Computed values

With r2SCAN+rVV10, we obtain for Ti-site co-substituted α-PbO2-type TiO2 (1 Be + 1 W, 16-f.u. cell) (relaxed to zero stress, lowest-energy configuration sampled, SG P1) (remark: not checked against measurements; the α-PbO2-type cell is partly reconstructed; the α-PbO2-type cell's phonons weren't tested) a shortest lattice constant of 4.535 Å, a middle lattice constant of 4.890 Å, a longest lattice constant of 5.511 Å, a volume per formula unit of 30.55 Å³ and a largest displacement from an ideal site of 1.22 Å.

With r2SCAN+rVV10, we obtain for Ti-site co-substituted α-PbO2-type TiO2 (1 Pb + 2 Ta, 16-f.u. cell) (relaxed to zero stress, lowest-energy configuration sampled, SG P1) (remark: not checked against measurements; the α-PbO2-type cell is partly reconstructed; the α-PbO2-type cell's phonons weren't tested) a shortest lattice constant of 4.612 Å, a middle lattice constant of 4.979 Å, a longest lattice constant of 5.548 Å, a volume per formula unit of 31.84 Å³ and a largest displacement from an ideal site of 0.80 Å.

With r2SCAN+rVV10, we obtain for (Gd, F) co-doped anatase TiO2 (1 Gd_Ti + 1 F_O in 16 f.u.) (most stable configuration found, stress-free, Pm symmetry) (remark: not checked against measurements) a shortest lattice constant of 3.778 Å, a middle lattice constant of 3.803 Å, a longest lattice constant of 9.798 Å, a volume per formula unit of 35.20 Å³ and a largest displacement from an ideal site of 0.67 Å.

Calculations on Ti-site co-substituted α-PbO2-type TiO2 (1 Y + 1 V, 16-f.u. cell) (relaxed to zero stress, lowest-energy configuration sampled, SG P1) with r2SCAN+rVV10 (remark: not checked against measurements; the α-PbO2-type cell's phonons weren't tested) yield a shortest lattice constant of 4.578 Å, a middle lattice constant of 4.915 Å, a longest lattice constant of 5.521 Å, a volume per formula unit of 31.05 Å³ and a largest displacement from an ideal site of 0.40 Å.